Calculated properties

VBaSbO$_{6}$ (P312), on the lattice of BaTaSbO6 by DD-RSH-CAM -> calculated bandgap energy 4.1 eV
Sn$_{3}$HfS$_{4}$Se$_{2}$Te$_{2}$ (Cm), -1.6% biaxial strain in the (001) plane by rev-vdW-DF2 -> density of states within about 0.4 eV of the Fermi energy 0.273 states/eV per atom, energy relative to the unstrained structure 2.764 meV atom⁻¹, avg. in-plane stress (+ = tension) -1.022 GPa
VMgI$_{4}$ (P2/m) by DSH -> net magnetic moment μ 0.5 Bohr magnetons per atom
Co$_{3}$Fe$_{2}$Mn$_{2}$ (Cm) by HSE -> net magnetic moment μ 2.6 Bohr magnetons per atom
SnHgCuAgSe$_{4}$ (C2) by GGA-PBEsol -> calculated bandgap energy 0.0 eV
GdAgAl4Ge2 (R-3m) by SevenNet-l3i5 (machine-learned potential) -> shear modulus (VRH average) 17.68 GPa, E$_{VRH}$ 49.53 GPa, single-crystal elastic constant C11 110.7 GPa, single-crystal elastic constant C12 71.16 GPa, single-crystal elastic constant C13 67.62 GPa, single-crystal elastic constant C33 116.5 GPa
CdNaCl$_{3}$ (R$\bar{3}$) by GGA-PBEsol -> calculated lowest direct band-gap energy E$_{dir}$ 3.779 eV
CrVB$_{4}$ (Pmma), on the lattice of VWB4 by r²SCAN -> net magnetic moment μ 0.4 Bohr magnetons per atom
BiInAg$_{2}$I$_{6}$ (R3) by GGA-PBEsol -> average electron effective mass 0.31 mₑ
Hf$_{2}$C (P$\bar{3}$m1) by HSE -> volume per atom 17 Å^3/atom
Zn$_{3}$Be$_{3}$Se$_{4}$Te$_{2}$ (P3m1) by SevenNet-0 (machine-learned potential) -> bulk modulus B$_{0}$ 62 GPa
Pt$_{5}$Pd (C2/m) by MS-PBEl -> calculated bandgap energy 0.0 eV
In$_{3}$AgP$_{2}$Te$_{2}$ (P$\bar{4}$m2) by r²SCAN -> shear modulus (VRH average) 20.95 GPa, E$_{VRH}$ 55.53 GPa, single-crystal elastic constant C11 89.61 GPa, single-crystal elastic constant C12 26.44 GPa, single-crystal elastic constant C13 42.98 GPa
LiTiPtGa (P-43m) by GGA-PBEsol -> volume per atom 14 Å^3/atom
YbLiSe$_{2}$ (R$\bar{3}$m), on the lattice of LiYbS2 by GGA-PBEsol -> Debye characteristic temperature from elastic data 313.1 K
TiTe$_{2}$ (C2/m) by rev-vdW-DF2 -> calculated density 6.328 g/cm^3, average distance from each atom to its closest neighbor 2.767 Å, lattice constant a 6.503 Å, lattice parameter b 3.757 Å, c-axis length 6.510 Å, conventional unit-cell parameter β 90.03 deg [lab value: TiTe2 (P-3m1): density 6.24 g/cm³]
Co$_{2}$C (Pbcn) by r²SCAN -> density of states within about 0.4 eV of the Fermi energy 1.067 states/eV per atom, shear modulus (VRH average) 96.09 GPa, E$_{VRH}$ 259.7 GPa, Voigt-Reuss-Hill Poisson ratio ν$_{VRH}$ 0.351, polycrystalline longitudinal sound velocity 7.188 km/s, shear sound speed (polycrystalline) 3.440 km/s
Sc2InGaO6 (R3), R3 order with 67% unlike pairs by MACE-MPA-0 (machine-learned potential) -> shear modulus (VRH average) 62.72 GPa, E$_{VRH}$ 162.0 GPa, Γ-point frequency of the computational cell's topmost phonon branch 658.5 1/cm, energy relative to the R$\bar{3}$ ordering with 67% unlike pairs -8.111 meV atom⁻¹, Voigt-Reuss-Hill Poisson ratio ν$_{VRH}$ 0.292, polycrystalline longitudinal sound velocity 6.610 km/s
AgCuInGaSe4 (I-4) by HSE -> calculated lowest direct band-gap energy E$_{dir}$ 1.069 eV
RbMg4Sb3 (P4/mmm), -1% uniaxial strain along [001] by HSE -> calculated lowest direct band-gap energy E$_{dir}$ 1.533 eV, harmonic average of the effective mass of holes over crystal directions 0.531 mₑ, energy relative to the unstrained structure 0.304 meV atom⁻¹, uniaxial stress σ (positive in tension) -0.311 GPa
Al$_{5}$NiMn$_{4}$ (P4/mmm), +2% biaxial strain in the (100) plane by r²SCAN -> calculated bandgap energy 0.0 eV
Rb2PbF2I4 (I4/mmm) by DFT-LDA -> average electron effective mass 0.39 mₑ
V$_{2}$Ta (Cmmm), -0.8% uniaxial strain along [100] by r²SCAN -> longest Ta bond length in the first coordination shell 3.121 Å, average strain perpendicular to the loading direction 0.307 %
Ba$_{3}$SSe$_{2}$ (Immm) by r²SCAN -> volume per atom 35 Å^3/atom
Ni$_{6}$Ti$_{7}$ (R$\bar{3}$m), +1.5% biaxial strain in the (0001) plane, other dimensions held by r²SCAN -> average distance from each atom to its closest neighbor 2.530 Å, shortest Ni–X distance (X in the first shell) 2.414 Å, longest Ni bond length in the first coordination shell 3.009 Å
Ir$_{7}$CoRu$_{4}$ (C2), -3.6% uniaxial strain along [010] by CHGNet 0.3.0 (machine-learned potential) -> energy relative to the unstrained structure 15.67 meV atom⁻¹, uniaxial stress σ (positive in tension) -10.60 GPa
IrRb$_{4}$O$_{4}$ (C2/m) by MACE-MPA-0+D3(BJ) (machine-learned potential) -> lowest Γ-point phonon frequency excluding acoustic modes (imaginary reported as negative) 72.87 1/cm
C16H4Cl4N4 (P-1), +1% biaxial strain in the (001) plane, other dimensions held by rVV10 -> calculated bandgap energy 1.6 eV
AuSr$_{2}$LiO$_{4}$ (P4/mmm), +2% biaxial strain in the (001) plane by HSE -> average electron effective mass 0.88 mₑ
C$_{6}$H$_{8}$B$_{2}$Te$_{4}$ (P$\bar{1}$), at 2 GPa by HSE06+D3 -> calculated bandgap energy 1.9 eV
PtPd2Al (Fmmm) by EAM (force field) (remark: doubtful) -> volume per atom 15 Å^3/atom
Ba2MgAg3Sn4 (P-4m2) by WC (remark: doubtful: it includes the strain energy of another functional's geometry) -> formation energy per atom -0.5 eV atom⁻¹